DFT results

Cd2AsI (P3m1) | PET-OMat-S (machine-learned potential) | shear modulus (VRH average): 5.27 GPa | VRH Young's modulus: 15.09 GPa | elastic stiffness constant C11: 49.77 GPa | elastic stiffness constant C12: 29.06 GPa | elastic stiffness constant C13: 25.24 GPa | elastic stiffness constant C33: 68.15 GPa
K2Ca2Cl5Br (Cmmm) | PET-MAD-S 1.6+D3(BJ) (machine-learned potential) | shear modulus (VRH average): 6.95 GPa | VRH Young's modulus: 19.10 GPa | VRH Poisson's ratio: 0.374 | longitudinal wave velocity of the polycrystalline aggregate: 3.949 km/s | aggregate shear-wave velocity VS: 1.774 km/s | Debye temperature from elastic constants: 189.2 K
Pb6S3Se2Te (P2/m) | PET-OMat-S (machine-learned potential) | shear modulus (VRH average): 23.38 GPa | VRH Young's modulus: 60.23 GPa
In2AlP2As (P3m1) | DFT (PBE) | shear modulus (VRH average): 32.54 GPa | VRH Young's modulus: 82.97 GPa | elastic stiffness constant C11: 110.5 GPa | elastic stiffness constant C12: 39.22 GPa | elastic stiffness constant C13: 32.94 GPa